* BPSG (Si28B6P4O75 model, Si:B:P = 14:3:2), one H2O molecule, solute at rest in its lowest-energy site in one amorphous cell, centred 2.81 Å from the nearest atom of the solute-free host, minimum solute–host separation r(H–O) = 1.88 Å: r2SCAN+rVV10 (remark: the glass is a bond-switching model) highest harmonic normal-mode frequency of the gas species with the glass network fixed 3780 1/cm, rigid-host harmonic frequency ω of guest mode 2 (in descending order of frequency) 3650 1/cm, 3rd highest guest harmonic frequency in the frozen-host approximation 1640 1/cm, ω_harm of the guest (4th highest mode, fixed host) 600 1/cm, ω_harm of the guest (5th highest mode, fixed host) 410 1/cm, ω_harm of the guest (6th highest mode, fixed host) 380 1/cm
* low-density SiO2 glass, one H2O molecule, at the transition state in the bottleneck of one simulation cell, centered 3.04 Å from the nearest atom of the unperturbed glass, shortest contact H···O 2.51 Å: r2SCAN+rVV10 (remark: the glass is a bond-switching model; one of the path's saddles is unconfirmed, so the barrier may be too low; a lower path may be missing) ω_harm of the guest (7th highest mode, fixed host) 80 1/cm
* amorphous C96H54 (a-C:H, [H] = 36 at.%), one H2 molecule, at one cell's bottleneck, in a ring of 21 C atoms, centred 1.46 Å from the nearest atom of the undisturbed glass, closest contact H to H 1.82 Å, at the transition state: r2SCAN+rVV10 (remark: the glass is a bond-switching model) highest harmonic normal-mode frequency of the gas species with the glass network fixed 4430 1/cm, rigid-host harmonic frequency ω of guest mode 2 (in descending order of frequency) 810 1/cm, 3rd highest guest harmonic frequency in the frozen-host approximation 390 1/cm, ω_harm of the guest (4th highest mode, fixed host) 340 1/cm, ω_harm of the guest (5th highest mode, fixed host) 260 1/cm
* organosilicate glass (SiCOH) with CH3/Si = 1 (Si22C22O33H66 model), one HF molecule, at the transition state in the bottleneck of one simulation cell, centered 0.51 Å from the nearest atom of the unperturbed glass, shortest contact H···O 1.57 Å: r2SCAN+rVV10 (remark: the glass is a bond-switching model; a lower path may be missing) highest harmonic normal-mode frequency of the gas species with the glass network fixed 3350 1/cm, rigid-host harmonic frequency ω of guest mode 2 (in descending order of frequency) 840 1/cm, 3rd highest guest harmonic frequency in the frozen-host approximation 740 1/cm, ω_harm of the guest (4th highest mode, fixed host) 240 1/cm, ω_harm of the guest (5th highest mode, fixed host) 130 1/cm